Computed values

Q: What does GGA-PBEsol give for Cs2IrCl4IBr in I4mm?
A: The E_form is -1.20 eV per atom.

Task: estimate the LDA result for rhombohedral ordered Sn0.25Ge0.75S0.5Se0.5 in R3m, #160.
Answer: E_form -0.31 eV per atom